First-principles data

With PBEsol, we obtain for the (11-20) face of Ga<sub>3</sub>AlAs<sub>4</sub> (P3m1) (6.1 Å thick) (remark: doubtful: it includes the strain energy of another functional's geometry) a surface energy of 0.70 J/m2.
With PET-OMAD-S (machine-learned potential), we obtain for the (11-20) surface of PdPtSbI (P3m1) (8.5 Å film) a surface energy of 0.43 J/m2.
Calculations on the (100) face of HfSiTe (hafnium silicon telluride) (P4/nmm) (3.7 Å thick) with RPBE (remark: doubtful: it includes the strain energy of another functional's geometry) yield a surface energy of 1.17 J/m2.
With revPBE, we obtain for the (10-10) face of MoIr (R-3m) (4.7 Å thick) (remark: doubtful: it includes the strain energy of another functional's geometry) a surface energy of 2.68 J/m2.
With PBE, we obtain for the (110) face of CuPt (P4/mmm) (5.9 Å thick) a surface energy of 1.74 J/m2.
With r2SCAN, we obtain for the (100) face of stishovite (silica) (P4<sub>2</sub>/mnm) (12.6 Å thick) a surface energy of 1.38 J/m2. Measurements on SiO2 (amorphous) find a mean surface energy of 0.259 J/m² (296 K, surface in air, HF solution calorimetry).
Calculations on the (11-20) face of MgZnO<sub>2</sub> (P3m1) (9.9 Å thick) with rigid-ion Morse (force field) yield a surface energy of 1.27 J/m2.
With PET-MAD-S 1.6 (machine-learned potential), we obtain for the (11-20) face of Si<sub>3</sub>C (R3m) (6.6 Å thick) a surface energy of 1.05 J/m2.